Calculated properties

CH3O adlayer on the Ir(211) surface, 1.09 nm² cell | RPBE//rev-vdW-DF2 (remark: the surface itself rearranges; a forced packing, past saturation) | coverage-dependent average formation energy per adsorbate, θ = 13.7 nm⁻², relative to CH4, H2O and H2 in the gas phase: 2.95 eV
SiH adsorbate layer on the Si termination of HfSi(210) (axis convention b < c < a), 1.07 nm² cell | optB88-vdW//rev-vdW-DF2 (remark: not checked against measurements) | adlayer formation energy per adsorbate at 0.9/nm², with gaseous SiH4 and H2 as reference states: -0.14 eV | adlayer formation energy per adsorbate at 3.7/nm², with gaseous SiH4 and H2 as reference states: -0.35 eV | adlayer formation energy per adsorbate at 7.5/nm², with gaseous SiH4 and H2 as reference states: -0.34 eV | adlayer formation energy per adsorbate at 9.4/nm², with gaseous SiH4 and H2 as reference states: -0.32 eV | adlayer formation energy per adsorbate at 11.2/nm², with gaseous SiH4 and H2 as reference states: -0.26 eV | adlayer formation energy per adsorbate at 13.1/nm², with gaseous SiH4 and H2 as reference states: -0.18 eV
F-adsorbed δ-Ni2Si(100) (Ni termination, axis order b < a < c), 1.05 nm² cell | optB88-vdW//rev-vdW-DF2 (remark: not checked against measurements; the surface itself rearranges) | average formation energy per adsorbate with respect to F2 gas, 5.7 adsorbates/nm²: -3.55 eV | average formation energy per adsorbate with respect to F2 gas, 7.6 adsorbates/nm²: -3.55 eV | average formation energy per adsorbate with respect to F2 gas, 9.6 adsorbates/nm²: -3.44 eV | average formation energy per adsorbate with respect to F2 gas, 11.5 adsorbates/nm²: -3.39 eV
SiH3/Ti5Si3(0001), Si/Ti-terminated surface, 1.44 nm² cell | rev-vdW-DF2 (remark: not checked against measurements; the surface itself rearranges) | adlayer formation energy per adsorbate at 6.9/nm², with gaseous SiH4 and H2 as reference states: -0.82 eV | adlayer formation energy per adsorbate at 8.3/nm², with gaseous SiH4 and H2 as reference states: -0.53 eV
CH3CH(CH2)CH3/RhAl(110), Al/Rh-terminated surface, 1.01 nm² cell | rev-vdW-DF2 (remark: not checked against measurements; the surface itself rearranges; at best metastable in rev-vdW-DF2; a forced packing, past saturation) | adlayer formation energy per adsorbate at 7.9/nm², with gaseous CH4 and H2 as reference states: 4.86 eV
an adlayer of CHC on Si-terminated TaSi2(10-12), 1.53 nm² cell | rev-vdW-DF2 (remark: not checked against measurements; the surface itself rearranges) | adlayer formation energy per adsorbate at 6.5/nm², with gaseous CH4 and H2 as reference states: 2.82 eV | adlayer formation energy per adsorbate at 9.2/nm², with gaseous CH4 and H2 as reference states: 3.08 eV | adlayer formation energy per adsorbate at 11.8/nm², with gaseous CH4 and H2 as reference states: 3.42 eV
adsorbed layer of CH3C on Si-terminated NbSi2(10-12), 1.53 nm² cell | RPBE//rev-vdW-DF2 (remark: not checked against measurements) | adlayer formation energy per adsorbate at 0.7/nm², with gaseous CH4 and H2 as reference states: 2.03 eV | adlayer formation energy per adsorbate at 2.6/nm², with gaseous CH4 and H2 as reference states: 2.14 eV | adlayer formation energy per adsorbate at 3.9/nm², with gaseous CH4 and H2 as reference states: 2.27 eV | adlayer formation energy per adsorbate at 4.6/nm², with gaseous CH4 and H2 as reference states: 2.41 eV
CHC adlayer on the Ru(0001) surface, 1.02 nm² cell | optB88-vdW//rev-vdW-DF2 (remark: at best metastable in rev-vdW-DF2) | adlayer formation energy per adsorbate at 9.8/nm², with gaseous CH4 and H2 as reference states: 3.24 eV
Si/Ti-terminated (131) surface of C54-type TiSi2 with an adsorbed NH2 layer (lattice constants a < b < c), 1.11 nm² cell | RPBE//rev-vdW-DF2 (remark: not checked against measurements; at best metastable in rev-vdW-DF2; lies above a mixture of thinner and denser layers in rev-vdW-DF2) | adlayer formation energy per adsorbate at 13.6/nm², with gaseous NH3 and H2 as reference states: 0.31 eV
atomic carbon adsorbed as a layer on Rh(211), 1.07 nm² cell | rev-vdW-DF2 (remark: the surface itself rearranges; at best metastable in rev-vdW-DF2) | adlayer formation energy per adsorbate at 15.9/nm², with gaseous CH4 and H2 as reference states: 2.04 eV
F/ε-TaN(10-11) (atomic adlayer, N-terminated substrate), 1.12 nm² cell | optB88-vdW//rev-vdW-DF2 (remark: not checked against measurements; the surface itself rearranges; may be far too high, as forms that rebuild the surface were set aside) | average formation energy per adsorbate with respect to F2 gas, 17.9 adsorbates/nm²: -3.93 eV
an adlayer of MeCp on Hf/N-terminated HfN(100), 1.54 nm² cell | rev-vdW-DF2 (remark: not checked against measurements; the program warned about an electronic state) | adlayer formation energy per adsorbate at 3.9/nm², with gaseous CH4 and H2 as reference states: 5.20 eV | adlayer formation energy per adsorbate at 4.5/nm², with gaseous CH4 and H2 as reference states: 5.51 eV
adsorbed layer of NH on Al-terminated Al3Ti(110), 1.4 nm² cell | rev-vdW-DF2 (remark: not checked against measurements; lies above a mixture of thinner and denser layers in rev-vdW-DF2) | adlayer formation energy per adsorbate at 6.4/nm², with gaseous NH3 and H2 as reference states: -0.87 eV | adlayer formation energy per adsorbate at 8.6/nm², with gaseous NH3 and H2 as reference states: -0.82 eV | adlayer formation energy per adsorbate at 10.7/nm², with gaseous NH3 and H2 as reference states: -0.80 eV
N(CH3)2 adlayer on the Mo(110) surface, 1.12 nm² cell | r2SCAN+rVV10//rev-vdW-DF2 (remark: the surface itself rearranges; a forced packing, past saturation) | coverage-dependent average formation energy per adsorbate, θ = 7.1 nm⁻², relative to CH4, NH3 and H2 in the gas phase: 2.15 eV
layer of surface-bound OH on (010)-oriented NiSi with nickel–silicon termination (unit cell with b < a < c), 1.16 nm² cell | r2SCAN+rVV10//rev-vdW-DF2 (remark: not checked against measurements) | adlayer formation energy per adsorbate at 0.9/nm², with gaseous H2O and H2 as reference states: -1.39 eV | adlayer formation energy per adsorbate at 6.9/nm², with gaseous H2O and H2 as reference states: -1.59 eV
N/Mo5Si3(110) adlayer system with atomic N on the Si termination, 1.01 nm² cell | rev-vdW-DF2 (remark: not checked against measurements; the surface itself rearranges) | average formation energy per adsorbate with respect to N2 gas, 14.9 adsorbates/nm²: -0.77 eV | average formation energy per adsorbate with respect to N2 gas, 17.9 adsorbates/nm²: -0.66 eV
an adlayer of SiCl on Pt(111), 1.29 nm² cell | r2SCAN+rVV10//rev-vdW-DF2 | coverage-dependent average formation energy per adsorbate, θ = 0.8 nm⁻², relative to SiH4, HCl and H2 in the gas phase: -3.57 eV | coverage-dependent average formation energy per adsorbate, θ = 3.1 nm⁻², relative to SiH4, HCl and H2 in the gas phase: -3.44 eV | coverage-dependent average formation energy per adsorbate, θ = 6.2 nm⁻², relative to SiH4, HCl and H2 in the gas phase: -3.36 eV | coverage-dependent average formation energy per adsorbate, θ = 7.0 nm⁻², relative to SiH4, HCl and H2 in the gas phase: -3.30 eV
adlayer of Cp on Si-terminated IrSi(011) (axes b < a < c), 1.57 nm² cell | rev-vdW-DF2 (remark: not checked against measurements) | adlayer formation energy per adsorbate at 5.1/nm², with gaseous CH4 and H2 as reference states: 5.46 eV
an adlayer of CH3O on Si-terminated hexagonal MoSi2(10-11), 1.07 nm² cell | RPBE//rev-vdW-DF2 (remark: not checked against measurements; the surface itself rearranges; may be far too high, as forms that rebuild the surface were set aside) | coverage-dependent average formation energy per adsorbate, θ = 11.2 nm⁻², relative to CH4, H2O and H2 in the gas phase: 1.31 eV | coverage-dependent average formation energy per adsorbate, θ = 12.2 nm⁻², relative to CH4, H2O and H2 in the gas phase: 1.47 eV | coverage-dependent average formation energy per adsorbate, θ = 14.1 nm⁻², relative to CH4, H2O and H2 in the gas phase: 1.77 eV
an adlayer of N(CH3)2 on Al/Ir-terminated IrAl(110), 1.02 nm² cell | RPBE//rev-vdW-DF2 (remark: not checked against measurements; the surface itself rearranges; a forced packing, past saturation) | coverage-dependent average formation energy per adsorbate, θ = 6.8 nm⁻², relative to CH4, NH3 and H2 in the gas phase: 4.02 eV | coverage-dependent average formation energy per adsorbate, θ = 7.8 nm⁻², relative to CH4, NH3 and H2 in the gas phase: 4.71 eV
Cp overlayer on the mixed Co/Si-terminated (100) face of CoSi, 1.56 nm² cell | r2SCAN+rVV10//rev-vdW-DF2 (remark: not checked against measurements; lies above a mixture of thinner and denser layers in rev-vdW-DF2; the slab's lower magnetic state isn't used) | adlayer formation energy per adsorbate at 3.2/nm², with gaseous CH4 and H2 as reference states: 5.83 eV
an adlayer of atomic O on Si-terminated Mo3Si(110), 1.35 nm² cell | optB88-vdW//rev-vdW-DF2 (remark: not checked against measurements; lies above a mixture of thinner and denser layers in rev-vdW-DF2) | average formation energy per adsorbate with respect to O2 gas, 3.0 adsorbates/nm²: -3.27 eV | average formation energy per adsorbate with respect to O2 gas, 5.9 adsorbates/nm²: -3.30 eV | average formation energy per adsorbate with respect to O2 gas, 8.9 adsorbates/nm²: -3.29 eV
adlayer of Me-amd on Sc/Si-terminated ScSi(010) (axes c < a < b), 1.6 nm² cell, Me-amd: N,N'-dimethylacetamidinate | r2SCAN+rVV10//rev-vdW-DF2 (remark: not checked against measurements; a forced packing, past saturation; the program warned about an electronic state; may be far too high, as forms that rebuild the surface were set aside) | coverage-dependent average formation energy per adsorbate, θ = 5.0 nm⁻², relative to CH4, NH3 and H2 in the gas phase: 4.07 eV
layer of O adatoms on the Si-terminated TiSi(210) surface (b < c < a setting), 0.97 nm² cell | optB88-vdW//rev-vdW-DF2 (remark: not checked against measurements) | average formation energy per adsorbate with respect to O2 gas, 1.0 adsorbates/nm²: -4.11 eV | average formation energy per adsorbate with respect to O2 gas, 4.1 adsorbates/nm²: -4.08 eV | average formation energy per adsorbate with respect to O2 gas, 6.2 adsorbates/nm²: -4.01 eV | average formation energy per adsorbate with respect to O2 gas, 8.2 adsorbates/nm²: -3.95 eV
C2H5 adlayer on the W(110) surface, 1.14 nm² cell | rev-vdW-DF2 (remark: a forced packing, past saturation) | adlayer formation energy per adsorbate at 9.7/nm², with gaseous CH4 and H2 as reference states: 1.60 eV | adlayer formation energy per adsorbate at 10.5/nm², with gaseous CH4 and H2 as reference states: 1.88 eV
atomic chlorine adsorbed as a layer on Al/Sc-terminated Al3Sc(111), 1.16 nm² cell | RPBE//rev-vdW-DF2 (remark: not checked against measurements) | average formation energy per adsorbate with respect to Cl2 gas, 0.9 adsorbates/nm²: -2.23 eV | average formation energy per adsorbate with respect to Cl2 gas, 3.4 adsorbates/nm²: -2.20 eV | average formation energy per adsorbate with respect to Cl2 gas, 5.2 adsorbates/nm²: -2.13 eV | average formation energy per adsorbate with respect to Cl2 gas, 6.9 adsorbates/nm²: -2.06 eV | average formation energy per adsorbate with respect to Cl2 gas, 8.6 adsorbates/nm²: -1.95 eV | average formation energy per adsorbate with respect to Cl2 gas, 10.3 adsorbates/nm²: -1.87 eV
adlayer of atomic Ru on Ru/Si-terminated CsCl-type RuSi(110), 0.97 nm² cell | RPBE//rev-vdW-DF2 (remark: not checked against measurements; the surface itself rearranges; lies above a mixture of thinner and denser layers in rev-vdW-DF2) | adsorbate formation energy averaged over the layer, 12.3 nm⁻², taking Ru(s) as the zero of energy for Ru: 0.80 eV
OH adlayer on the Al-terminated γ-TiAl(110) surface, 1.37 nm² cell | optB88-vdW//rev-vdW-DF2 (remark: not checked against measurements) | adlayer formation energy per adsorbate at 0.7/nm², with gaseous H2O and H2 as reference states: -1.35 eV | adlayer formation energy per adsorbate at 2.2/nm², with gaseous H2O and H2 as reference states: -1.54 eV | adlayer formation energy per adsorbate at 8.8/nm², with gaseous H2O and H2 as reference states: -1.58 eV | adlayer formation energy per adsorbate at 11.0/nm², with gaseous H2O and H2 as reference states: -1.58 eV | adlayer formation energy per adsorbate at 13.1/nm², with gaseous H2O and H2 as reference states: -1.56 eV
an adlayer of CHC on Al-terminated Al3Ta(110), 1.4 nm² cell | rev-vdW-DF2 (remark: not checked against measurements; the surface itself rearranges; a forced packing, past saturation) | adlayer formation energy per adsorbate at 12.9/nm², with gaseous CH4 and H2 as reference states: 4.13 eV
an adlayer of CH3O on Cu(111), 0.9 nm² cell | r2SCAN+rVV10//rev-vdW-DF2 (remark: the surface itself rearranges; at best metastable in rev-vdW-DF2; a forced packing, past saturation) | coverage-dependent average formation energy per adsorbate, θ = 11.1 nm⁻², relative to CH4, H2O and H2 in the gas phase: 1.50 eV
adsorbed layer of CH3O on Al-terminated RuAl(100), 1.07 nm² cell | RPBE//rev-vdW-DF2 (remark: not checked against measurements; the surface itself rearranges; at best metastable in rev-vdW-DF2; a forced packing, past saturation) | coverage-dependent average formation energy per adsorbate, θ = 13.0 nm⁻², relative to CH4, H2O and H2 in the gas phase: 1.69 eV
an adlayer of atomic O on Ni(111), 0.85 nm² cell | r2SCAN+rVV10//rev-vdW-DF2 (remark: not checked against measurements; the surface itself rearranges) | average formation energy per adsorbate with respect to O2 gas, 14.2 adsorbates/nm²: -1.81 eV